Relaxed structures from a DFT study of Fe on Ga's site at the As core of the Frank partial of vacancy type in GaAs (F-43m)

They can include metastable forms and reference structures, such as a clean host or a free molecule. Learned potentials proposed many of the starting structures, and made any amorphous part.

The defect in the dipole's cell (As308FeGa307, net moment 5 μB), relaxed in r2SCAN:
616
Lattice="21.3215 -21.2769 -1.8854 20.0624 21.2769 1.9412 0 0 16.0337" pbc="T T T"
As 23.969 -11.875 0.05
Ga 26.288 -11.039 0.029
As 26.292 -8.582 0.033
Ga 28.539 -7.614 0.008
As 33.07 -7.454 0.032
Ga 7.869 -6.637 0.044
As 28.513 -5.206 0.022
Ga 24.01 -4.543 0.041
As 7.92 -4.167 0.036
Ga 30.557 -3.881 0.035
Ga 10.287 -3.609 -0.038
Ga 3.353 -2.956 0.032
As 24.103 -2.109 0.039
Ga 29.544 -1.698 0.036
Ga 26.366 -1.224 0.022
As 3.5 -0.472 0.044
As 37.71 -0.355 0.049
As 19.106 -18.343 0.091
Ga 21.493 -17.58 0.094
As 21.583 -15.117 0.072
Ga 23.941 -14.339 0.059
Ga 16.945 -14.101 0.077
As 17.001 -11.636 0.07
Ga 19.347 -10.949 0.065
Ga 12.43 -10.403 0.077
As 19.38 -8.499 0.062
As 12.446 -7.949 0.088
Ga 21.702 -7.754 0.052
Ga 14.815 -7.39 0.058
Ga 35.274 -6.262 0.052
As 21.71 -5.308 0.052
As 14.847 -4.959 0.059
Ga 17.193 -4.329 0.065
As 35.281 -3.735 0.05
Ga 37.639 -2.851 0.056
As 17.245 -1.91 0.087
Ga 19.56 -1.172 0.067
Ga 12.687 -0.616 0.089
Ga 14.948 2.112 0.215
As 12.591 1.725 0.855
Ga 9.472 7.574 1.787
As 7.359 6.192 1.94
As 14.092 7.655 1.924
As 9.533 10.032 1.877
As 16.307 11.025 1.95
Ga 11.685 11.335 1.912
Ga 27.458 -14.287 2.038
As 27.474 -11.786 2.041
Ga 29.687 -10.621 2.016
As 29.762 -8.158 2.032
Ga 25.152 -7.766 2.04
Ga 31.894 -6.784 2.041
As 25.153 -5.315 2.042
Ga 27.412 -4.386 2.027
As 31.89 -4.273 2.04
As 4.505 -3.835 2.033
Ga 6.891 -3.155 2.038
Ga 34.056 -2.935 2.047
As 27.729 -1.955 2.03
Ga 22.995 -1.248 2.047
As 7.18 -0.647 1.988
As 34.066 -0.306 2.041
Ga 4.819 0.314 2.023
Ga 31.874 0.994 2.03
As 22.989 1.179 2.045
Ga 25.296 1.954 2.032
As 4.979 2.818 2.01
As 32.156 3.477 2.021
Ga 7.39 3.617 2.006
Ga 34.541 4.031 2.024
As 25.3 4.361 2.023
As 18.535 4.524 2.043
Ga 27.645 4.928 2.02
Ga 20.824 5.304 2.026
As 34.651 6.518 2.013
As 27.724 7.361 2.005
As 20.845 7.743 1.993
Ga 30.102 7.865 2.008
Ga 23.159 8.481 1.997
Ga 16.337 8.583 1.963
As 30.124 10.322 1.999
As 23.188 10.925 1.982
Ga 25.528 11.606 1.989
Ga 18.612 11.865 1.964
As 25.565 14.054 1.979
As 18.637 14.322 1.955
Ga 20.977 15.104 1.967
As 21.044 17.564 1.959
As 22.682 -18.407 2.102
Ga 17.937 -17.491 2.094
As 25.118 -15.148 2.067
As 18.062 -15.012 2.081
Ga 20.424 -14.278 2.078
As 20.479 -11.814 2.068
As 13.547 -11.335 2.071
Ga 22.816 -11.045 2.056
Ga 15.899 -10.716 2.073
As 22.842 -8.587 2.053
As 15.923 -8.266 2.074
As 8.959 -7.566 2.056
Ga 18.27 -7.622 2.067
Ga 11.309 -6.962 2.062
As 18.296 -5.185 2.07
As 11.324 -4.478 2.066
Ga 20.609 -4.453 2.059
Ga 13.734 -4.115 2.066
As 20.689 -2.017 2.061
As 13.707 -1.72 2.071
Ga 16.085 -1.075 2.079
Ga 38.951 0.454 2.051
As 16.254 1.316 2.09
Ga 18.521 2.094 2.061
Ga 13.988 5.261 2.127
As 11.563 4.747 2.537
As 12.741 1.498 3.376
As 10.847 6.885 3.663
Ga 12.896 8.279 3.906
As 12.891 10.712 3.924
As 15.148 14.249 3.944
As 17.503 17.598 3.949
As 19.97 20.877 3.949
Ga 26.275 -11.039 4.046
As 26.283 -8.579 4.047
As 12.448 -7.936 4.044
Ga 28.515 -7.581 4.029
As 33.075 -7.468 4.043
As 28.5 -5.183 4.038
Ga 24.014 -4.545 4.049
Ga 30.555 -3.878 4.042
As 35.281 -3.736 4.05
Ga 3.353 -2.959 4.029
Ga 29.542 -1.696 4.019
Ga 26.369 -1.229 4.045
As 3.5 -0.475 4.002
Ga 1.162 0.398 3.996
As 30.535 0.501 4.039
Ga 35.359 0.516 4.037
As 26.399 1.152 4.046
Ga 21.86 2.019 4.049
Ga 15.037 2.111 4.025
As 8.55 2.612 4.043
As 35.617 3.048 4.032
Ga 3.754 3.651 3.993
As 28.735 4.119 4.043
As 21.913 4.453 4.037
Ga 31.123 4.48 4.038
Ga 24.22 5.193 4.043
Ga 17.429 5.346 4.045
As 31.21 6.938 4.018
Ga 33.574 7.481 4.02
As 24.271 7.623 4.002
As 17.438 7.779 3.987
Ga 26.611 8.277 3.988
Ga 19.734 8.586 3.998
As 26.642 10.711 3.987
As 19.748 11.035 3.976
Ga 29.016 11.251 4.001
Ga 15.131 11.771 3.952
Ga 22.075 11.797 3.984
As 22.12 14.254 3.973
Ga 24.474 14.969 3.983
Ga 17.466 15.129 3.957
Ga 19.871 18.4 3.958
As 19.107 -18.344 4.102
Ga 21.495 -17.583 4.107
As 21.581 -15.12 4.085
Ga 23.937 -14.342 4.075
Ga 16.944 -14.107 4.082
As 23.962 -11.877 4.063
As 17.001 -11.642 4.075
Ga 19.347 -10.95 4.072
Ga 12.436 -10.391 4.059
As 19.381 -8.5 4.069
Ga 21.704 -7.756 4.059
Ga 14.813 -7.37 4.084
Ga 7.857 -6.634 4.059
Ga 35.276 -6.264 4.058
As 21.713 -5.31 4.06
As 14.84 -4.934 4.093
Ga 17.19 -4.324 4.075
As 7.899 -4.161 4.063
Ga 37.638 -2.85 4.063
As 24.105 -2.111 4.053
As 17.246 -1.905 4.066
Ga 19.56 -1.166 4.055
Ga 12.704 -0.786 4.13
As 37.709 -0.354 4.054
Ga 8.231 0.109 4.136
As 19.561 1.265 4.091
As 15.167 4.504 4.086
Ga 10.268 -3.639 4.173
Ga 11.024 3.089 4.249
As 10.346 -1.22 4.81
Ga 28.613 1.829 4.8
Ga 9.558 7.327 5.788
As 9.598 9.876 5.833
As 7.347 6.146 5.902
As 13.993 7.524 5.939
Ga 11.686 11.311 5.926
Ga 27.494 -14.311 6.049
As 27.489 -11.804 6.037
Ga 29.717 -10.667 5.958
As 29.775 -8.188 6.005
Ga 31.892 -6.782 6.038
Ga 27.41 -4.377 6.047
As 31.89 -4.268 6.046
As 4.468 -3.849 6.042
As 27.747 -1.949 6.046
As 34.127 -0.336 6.049
Ga 4.664 0.338 6.032
Ga 31.934 0.873 6.04
Ga 25.222 1.914 6.04
As 4.951 2.82 6
As 32.153 3.413 6.03
Ga 7.374 3.598 6.017
Ga 34.526 4.022 6.035
As 25.341 4.343 6.029
Ga 27.671 5.063 6.025
Ga 20.807 5.293 6.042
As 34.649 6.51 6.026
As 27.71 7.46 6.013
As 20.857 7.735 5.999
Ga 30.106 7.885 6.016
Ga 16.249 8.515 5.981
Ga 23.168 8.482 6.004
As 30.132 10.338 6.008
As 23.188 10.923 5.99
As 16.282 10.979 5.962
Ga 25.532 11.586 5.997
Ga 18.591 11.843 5.975
As 25.562 14.039 5.991
As 18.627 14.306 5.964
Ga 20.969 15.096 5.973
As 21.042 17.559 5.963
As 22.691 -18.406 6.115
Ga 17.935 -17.49 6.102
As 25.136 -15.148 6.076
As 18.059 -15.01 6.09
Ga 20.42 -14.277 6.087
As 20.477 -11.813 6.077
As 13.537 -11.315 6.077
Ga 22.812 -11.043 6.068
Ga 15.898 -10.73 6.079
As 22.841 -8.584 6.064
As 15.925 -8.285 6.075
Ga 25.149 -7.761 6.052
As 8.972 -7.572 6.061
Ga 18.269 -7.627 6.074
Ga 11.357 -7.091 6.075
As 25.152 -5.31 6.054
As 18.292 -5.193 6.076
As 11.41 -4.663 6.08
Ga 20.605 -4.459 6.065
Ga 13.745 -4.01 6.098
Ga 6.835 -3.166 6.065
Ga 34.071 -2.951 6.055
As 20.662 -2.025 6.067
As 13.854 -1.565 6.138
Ga 22.973 -1.259 6.055
Ga 16.204 -1.032 6.086
As 6.921 -0.636 6.087
Ga 38.959 0.452 6.06
As 22.944 1.168 6.051
As 16.054 1.37 6.132
Ga 18.387 2.11 6.079
As 18.506 4.536 6.07
Ga 13.895 5.075 6.073
As 12.107 3.43 6.382
As 10.38 -1.186 7.338
Ga 28.613 1.83 7.273
As 10.706 6.861 7.843
Ga 12.83 8.201 7.936
As 12.875 10.663 7.935
Ga 26.288 -11.04 8.045
As 26.292 -8.582 8.05
Ga 28.539 -7.614 8.024
As 33.07 -7.455 8.049
As 28.513 -5.206 8.039
Ga 10.278 -3.616 7.982
Ga 3.353 -2.956 8.048
Ga 26.365 -1.223 8.039
Ga 8.334 0.211 7.967
Ga 1.16 0.398 8.036
As 30.533 0.501 8.038
As 26.399 1.156 8.034
As 8.585 2.822 8.047
As 35.617 3.045 8.039
Ga 3.769 3.652 8.006
As 28.735 4.125 8.013
As 21.921 4.451 8.041
Ga 31.124 4.481 8.019
Ga 24.225 5.192 8.016
As 31.21 6.94 8.018
Ga 33.571 7.496 8.024
As 24.269 7.622 8.014
As 17.446 7.779 7.982
Ga 26.609 8.274 8.034
Ga 19.74 8.583 7.992
As 26.638 10.707 8.013
As 19.748 11.031 7.981
Ga 29.01 11.249 8.01
Ga 15.11 11.756 7.957
Ga 22.073 11.793 7.991
As 15.142 14.243 7.952
As 22.11 14.247 7.981
Ga 24.459 14.959 7.988
Ga 17.463 15.127 7.964
As 17.504 17.599 7.956
Ga 19.878 18.402 7.966
As 19.994 20.88 7.957
As 19.106 -18.343 8.109
Ga 21.494 -17.58 8.112
As 21.583 -15.117 8.09
Ga 23.94 -14.338 8.078
Ga 16.946 -14.102 8.094
As 23.969 -11.875 8.067
As 17.001 -11.636 8.087
Ga 19.347 -10.949 8.082
Ga 12.43 -10.403 8.093
As 19.38 -8.499 8.079
As 12.446 -7.949 8.104
Ga 21.702 -7.754 8.069
Ga 14.815 -7.39 8.074
Ga 7.865 -6.638 8.061
Ga 35.274 -6.262 8.068
As 21.71 -5.308 8.069
As 14.848 -4.958 8.074
Ga 24.01 -4.543 8.058
Ga 17.194 -4.327 8.082
As 7.915 -4.168 8.05
Ga 30.557 -3.881 8.052
As 35.281 -3.736 8.067
Ga 37.639 -2.851 8.073
As 24.103 -2.109 8.056
As 17.247 -1.909 8.103
Ga 29.544 -1.698 8.052
Ga 19.561 -1.172 8.084
Ga 12.701 -0.594 8.107
As 3.496 -0.471 8.061
As 37.711 -0.355 8.067
Ga 35.361 0.513 8.062
As 19.567 1.259 8.053
Ga 21.864 2.017 8.056
As 15.109 4.521 8.117
Ga 17.385 5.349 8.079
Ga 14.954 2.117 8.232
Ga 10.731 4.353 8.161
As 12.599 1.737 8.887
Ga 9.473 7.567 9.803
As 14.092 7.654 9.941
As 9.534 10.027 9.893
Ga 11.685 11.333 9.929
Ga 29.687 -10.622 10.031
As 29.762 -8.159 10.048
Ga 27.411 -4.386 10.043
As 4.505 -3.835 10.05
As 27.729 -1.955 10.047
As 7.17 -0.65 10.049
Ga 4.813 0.318 10.039
Ga 31.874 0.994 10.047
Ga 25.296 1.954 10.049
As 4.969 2.819 10.027
As 32.156 3.477 10.038
Ga 7.376 3.606 10.038
Ga 34.541 4.031 10.041
As 25.3 4.361 10.04
Ga 27.645 4.928 10.037
Ga 20.823 5.304 10.043
As 7.36 6.183 9.956
As 34.651 6.518 10.03
As 27.724 7.361 10.022
As 20.845 7.743 10.01
Ga 30.102 7.865 10.024
Ga 23.159 8.481 10.014
Ga 16.337 8.583 9.98
As 30.124 10.322 10.016
As 23.187 10.924 9.999
As 16.307 11.025 9.967
Ga 25.526 11.605 10.006
Ga 18.612 11.866 9.981
As 25.562 14.053 9.995
As 18.637 14.322 9.972
Ga 20.976 15.104 9.983
As 21.044 17.564 9.976
As 22.683 -18.407 10.121
Ga 17.937 -17.491 10.111
As 25.119 -15.149 10.085
As 18.062 -15.012 10.098
Ga 20.424 -14.278 10.095
Ga 27.46 -14.289 10.052
As 20.48 -11.814 10.085
As 27.474 -11.787 10.057
As 13.547 -11.335 10.087
Ga 22.816 -11.045 10.073
Ga 15.899 -10.716 10.09
As 22.842 -8.587 10.07
As 15.923 -8.266 10.089
Ga 25.152 -7.766 10.056
As 8.959 -7.566 10.072
Ga 18.27 -7.622 10.083
Ga 11.309 -6.966 10.078
Ga 31.894 -6.784 10.057
As 25.153 -5.315 10.058
As 18.296 -5.185 10.086
As 11.326 -4.484 10.081
Ga 20.61 -4.453 10.076
As 31.89 -4.273 10.057
Ga 13.734 -4.115 10.079
Ga 6.894 -3.163 10.054
Ga 34.056 -2.935 10.064
As 20.688 -2.017 10.078
As 13.709 -1.72 10.085
Ga 22.995 -1.248 10.065
Ga 16.085 -1.075 10.095
As 34.066 -0.306 10.058
Ga 38.953 0.454 10.07
As 22.989 1.179 10.061
As 16.255 1.316 10.109
Ga 18.522 2.094 10.078
As 18.535 4.524 10.061
Ga 13.992 5.261 10.144
As 11.568 4.743 10.555
As 12.743 1.497 11.403
As 10.849 6.882 11.68
Ga 12.896 8.279 11.923
As 12.891 10.712 11.941
Ga 28.515 -7.582 12.044
Ga 3.356 -2.959 12.047
Ga 29.542 -1.696 12.035
As 3.509 -0.476 12.022
Ga 1.167 0.397 12.018
Ga 15.039 2.111 12.044
As 35.617 3.048 12.049
Ga 3.754 3.65 12.017
As 31.21 6.938 12.034
Ga 33.574 7.481 12.037
As 24.271 7.623 12.018
As 17.438 7.779 12.004
Ga 26.61 8.276 12.005
Ga 19.734 8.586 12.015
As 26.641 10.71 12.004
As 19.748 11.034 11.992
Ga 29.015 11.251 12.017
Ga 15.131 11.771 11.969
Ga 22.074 11.797 12
As 15.149 14.249 11.961
As 22.12 14.254 11.99
Ga 24.473 14.969 12
Ga 17.467 15.129 11.974
As 17.503 17.598 11.966
Ga 19.872 18.4 11.976
As 19.972 20.877 11.969
As 19.108 -18.343 12.119
Ga 21.495 -17.584 12.125
As 21.581 -15.12 12.102
Ga 23.938 -14.343 12.093
Ga 16.944 -14.107 12.099
As 23.962 -11.877 12.08
As 17.001 -11.641 12.092
Ga 19.347 -10.95 12.089
Ga 26.275 -11.039 12.062
Ga 12.436 -10.391 12.076
As 26.283 -8.579 12.063
As 19.381 -8.5 12.086
As 12.449 -7.937 12.06
Ga 21.704 -7.755 12.076
As 33.075 -7.467 12.059
Ga 14.813 -7.371 12.099
Ga 7.857 -6.636 12.076
Ga 35.276 -6.264 12.074
As 21.713 -5.31 12.077
As 28.5 -5.183 12.055
As 14.84 -4.935 12.106
Ga 24.014 -4.545 12.066
Ga 17.19 -4.325 12.092
As 7.901 -4.163 12.081
Ga 30.555 -3.878 12.058
As 35.281 -3.736 12.066
Ga 37.638 -2.85 12.08
As 24.105 -2.111 12.07
As 17.244 -1.906 12.083
Ga 19.558 -1.166 12.073
Ga 26.369 -1.229 12.062
Ga 12.705 -0.793 12.141
As 37.709 -0.354 12.071
As 30.534 0.501 12.056
Ga 35.359 0.516 12.054
As 26.398 1.152 12.063
As 19.561 1.264 12.108
Ga 21.86 2.019 12.066
As 8.552 2.613 12.069
As 28.735 4.119 12.06
As 15.166 4.504 12.106
As 21.913 4.453 12.054
Ga 31.123 4.48 12.055
Ga 24.22 5.193 12.06
Ga 17.428 5.346 12.063
Ga 10.272 -3.647 12.186
Ga 8.248 0.11 12.183
Ga 11.025 3.089 12.272
As 10.354 -1.233 12.819
Ga 28.613 1.828 12.817
Ga 9.558 7.33 13.805
As 9.598 9.879 13.849
As 7.348 6.152 13.918
Ga 11.686 11.312 13.942
Ga 29.716 -10.665 13.975
As 29.774 -8.187 14.021
As 4.961 2.818 14.019
As 32.153 3.413 14.047
As 25.341 4.343 14.046
Ga 27.671 5.062 14.042
As 34.649 6.51 14.043
As 13.994 7.526 13.956
As 27.71 7.459 14.029
As 20.856 7.734 14.016
Ga 30.106 7.884 14.032
Ga 16.249 8.516 13.998
Ga 23.168 8.481 14.021
As 30.132 10.337 14.024
As 23.188 10.923 14.007
As 16.283 10.98 13.979
Ga 25.532 11.585 14.014
Ga 18.592 11.844 13.992
As 25.561 14.038 14.007
As 18.628 14.306 13.981
Ga 20.97 15.097 13.99
As 21.044 17.559 13.98
As 22.694 -18.406 14.132
Ga 17.935 -17.489 14.119
As 25.138 -15.151 14.093
As 18.059 -15.01 14.107
Ga 20.42 -14.277 14.103
Ga 27.494 -14.308 14.065
As 20.477 -11.813 14.094
As 27.488 -11.801 14.054
As 13.536 -11.315 14.094
Ga 22.812 -11.042 14.084
Ga 15.898 -10.729 14.095
As 22.841 -8.584 14.081
As 15.925 -8.285 14.092
Ga 25.149 -7.761 14.069
As 8.972 -7.574 14.078
Ga 18.268 -7.627 14.091
Ga 11.357 -7.094 14.093
Ga 31.892 -6.781 14.055
As 25.153 -5.311 14.071
As 18.292 -5.193 14.093
As 11.411 -4.667 14.096
Ga 20.605 -4.46 14.082
Ga 27.41 -4.378 14.063
As 31.889 -4.268 14.063
Ga 13.746 -4.016 14.112
As 4.47 -3.85 14.06
Ga 6.838 -3.166 14.083
Ga 34.071 -2.95 14.072
As 20.661 -2.025 14.084
As 27.747 -1.949 14.063
Ga 22.973 -1.259 14.072
Ga 16.201 -1.033 14.105
As 34.126 -0.336 14.066
Ga 4.685 0.332 14.053
Ga 38.96 0.453 14.077
Ga 31.934 0.873 14.057
As 22.943 1.168 14.068
Ga 25.222 1.914 14.057
Ga 18.387 2.108 14.096
Ga 7.388 3.605 14.051
Ga 34.526 4.022 14.052
As 18.505 4.535 14.087
Ga 13.89 5.077 14.092
Ga 20.806 5.292 14.059
As 13.849 -1.572 14.152
As 6.952 -0.642 14.154
As 16.054 1.369 14.15
As 12.097 3.438 14.408
As 10.344 -1.174 15.344
Ga 28.613 1.83 15.29
As 10.708 6.872 15.861
Fe 8.359 0.25 15.997
Ga 3.774 3.647 16.023
As 28.735 4.125 16.03
Ga 31.124 4.481 16.036
Ga 24.225 5.192 16.032
As 31.21 6.94 16.035
Ga 33.57 7.496 16.041
As 24.269 7.622 16.03
As 17.445 7.777 15.999
Ga 12.833 8.206 15.953
Ga 19.739 8.582 16.009
As 12.875 10.666 15.952
As 26.638 10.707 16.029
As 19.748 11.03 15.998
Ga 29.01 11.247 16.027
Ga 15.111 11.758 15.974
Ga 22.073 11.792 16.008
As 15.142 14.244 15.969
As 22.111 14.247 15.998
Ga 24.461 14.958 16.006
Ga 17.463 15.127 15.981
As 17.504 17.599 15.973
Ga 19.878 18.402 15.982
As 19.994 20.88 15.975
Ga 1.163 0.398 16.052
As 30.533 0.501 16.055
Ga 35.36 0.514 16.079
As 26.399 1.156 16.051
As 19.567 1.259 16.07
Ga 21.864 2.016 16.073
As 8.614 2.801 16.064
As 35.616 3.045 16.056
As 15.104 4.517 16.135
As 21.921 4.45 16.057
Ga 17.382 5.346 16.096
Ga 26.609 8.273 16.05
Ga 10.705 4.372 16.176
